DFT results

## Sc4CoPd2Zn in R-3m, No. 166
r2SCAN+rVV10 results
electronic DOS in a window of about ±0.2 eV centered on the Fermi energy: 0.565 states/eV per atom

## LaScNiS3 in P21/m, No. 11, neutral vacancy on the sulfur sublattice (6-fold site), 24-site supercell, all Δμ = 0 relative to the elemental phases
PBEsol results
defect formation enthalpy ΔH_f: 4.15 eV

## TiPt2Zn2 in C2/m, (001) surface, 13.3 Å film
HSE06 results
remark: doubtful: it includes the strain energy of another functional's geometry
surface formation energy: 1.29 J m⁻²

## Ce2Ru2Al in Cmce, No. 64
MACE-MPA-0 (machine-learned potential) results
enthalpy of formation: -0.51 eV atom⁻¹

## MgHgZnCdS4 in Cm, No. 8
PBEsol results
remark: doubtful
mean high-frequency relative permittivity: 6.516
zero-frequency electronic refractive index (directional average): 2.553

## rock-salt ZnO in Fm-3m, No. 225, niobium-for-zinc substitution, sublattice concentration 1/16
r²SCAN results
cell parameter a: 4.310 Å
average of the 6 shortest interatomic distances from the doping site: 2.190 Å
change in average atomic volume: 3.025 %

## In2Al3P2As3(100) surface in Imm2, No. 44, thickness t = 8.1 Å
SevenNet-0 (machine-learned potential) results
surface formation energy: 0.55 J m⁻²

## Sc6FeCoAg4 in Amm2, No. 38
SevenNet-0 (machine-learned potential) results
transverse wave speed c_T in a polycrystalline solid: 1.587 km/s
Θ_D (elastic): 201.7 K

## Al5As2Sb3(11-20) surface in R3m, No. 160, thickness t = 6.3 Å
SOGGA results
ionization potential: 5.02 eV

## wolframite-type ScTaO4, tin-for-scandium substitution, sublattice concentration 1/4
PBEsol results
energy of substitution: 6.40 eV

## scheelite LiYF4(001) surface, thickness t = 10.7 Å
PBEsol results
electron affinity (EA): 1.70 eV

## Si6C5Ge in Pm, No. 6, neutral vacancy on the carbon sublattice (site 4 of 5), 24-site supercell, all Δμ = 0 relative to the elemental phases
PBEsol results
defect formation enthalpy ΔH_f: 2.77 eV

## CdSb2 in P-3m1, No. 164
PBEsol results
cell volume per atom: 27.1 Å^3/atom

## Mg7AlPt4 in Imma, No. 74, long dopant–dopant distance
PBEsol results
remark: doubtful: the cell, or its vacuum, may be too small for this result
pair interaction energy (negative = attractive): 0.085 eV

## KHO in P21/c, No. 14, neutral vacancy on the oxygen sublattice, 24-site supercell, all Δμ = 0 relative to the elemental phases
mBEEF results
remark: doubtful: it includes the strain energy of another functional's geometry
defect formation enthalpy ΔH_f: 3.94 eV

## Ge8Se2TeS5 in Cm, No. 8
evGW@r2SCAN results
remark: doubtful
median energy of optical transitions: 1.911 eV

## Y3Ag8 in C2/m, No. 12
MS0 results
electronic DOS in a window of about ±0.4 eV centered on the Fermi energy: 0.436 states/eV per atom

## Sc3Zn4Al2 in C2/m, (110) surface, 7.7 Å film
LDA results
remark: doubtful: it includes the strain energy of another functional's geometry
surface formation energy: 1.94 J m⁻²

## La3Rh2In3 in P31m, No. 157, neutral lanthanum antisite on the indium site, calculated in a cell of 24 atoms
HSE06 results
electronic DOS in a window of about ±0.4 eV centered on the Fermi energy: 0.588 states/eV per atom

## Ba2CrF6 in Cmce, No. 64
r2SCAN0 results
largest single-site spin moment (m_max): 3.771 μB

## Mg4PdAl(100) surface in I422, No. 97, thickness t = 6.7 Å
r²SCAN results
⟨d_NN⟩: 2.665 Å
z_max − z_min of the slab's atomic positions: 5.113 Å
minimum atomic pair distance r_min: 2.615 Å

## ZrNbTi6Si8 in P2/m, No. 10, neutral vacancy on the titanium sublattice (site 4 of 4), calculated in a cell of 32 atoms
r²SCAN results
electronic DOS in a window of about ±0.4 eV centered on the Fermi energy: 0.560 states/eV per atom

## RaI4(100) surface in P-1, No. 2, thickness t = 11.6 Å
HSE06 results
electron affinity (EA): 3.82 eV

## Li4OsH6 in R-3c, Ir substituting for Os, 1 in 4
PBEsol results
remark: doubtful
net spin magnetic moment per cell: 0.406 μB
largest single-site spin moment (m_max): 0.050 μB

## C14 TiCr2(10-10) surface, thickness t = 12.5 Å
r²SCAN results
⟨d_NN⟩: 2.479 Å
z_max − z_min of the slab's atomic positions: 11.01 Å
minimum atomic pair distance r_min: 2.222 Å

## BaLa2O4 in Fd-3m, No. 227, rubidium-for-barium substitution, sublattice concentration 1/4
r2SCAN+rVV10 results
energy of substitution: 4.80 eV

## YAuBi2 in P4/mmm, No. 123, neutral gold antisite on the yttrium site, calculated in a cell of 32 atoms
PBEsol results
electronic DOS in a window of about ±0.4 eV centered on the Fermi energy: 0.487 states/eV per atom

## Mg2STe in R3m, No. 160
HISS+SOC results
calculated VBM–CBM gap: 2.39 eV

## Ti3Ru2Cu(101) surface in P4/mmm, No. 123, thickness t = 8.7 Å
HSEsol results
work function φ: 3.59 eV

## BaAu2Sn in P63/mmc
optB88-vdW results
electronic DOS in a window of about ±0.4 eV centered on the Fermi energy: 0.537 states/eV per atom

## AgInSe2O8 in C2/m, F substituting for O (site 2 of 3), 1 in 32
LDA results
remark: doubtful: it includes the strain energy of another functional's geometry
energy of substitution: -1.13 eV

## Mn3GaN in R-3m
BEEF-vdW results
electronic DOS in a window of about ±0.4 eV centered on the Fermi energy: 0.751 states/eV per atom
spin polarization P close to the Fermi level: -18.31 %
largest single-site spin moment (m_max): 1.029 μB
experimental value: Mn3GaN (cubic, Pm-3m): ordered moment 2.34 μB (for Mn, 4.2 K)